crystal	symmetry	method	remark	mean electronic relative permittivity	long-wavelength refractive index (mean over directions)
hexagonal CuBiO2	#194	HLE16	-	4.770	2.184
cubic InIrNbLi	#216	DFT-PBEsol	doubtful	25.20	5.020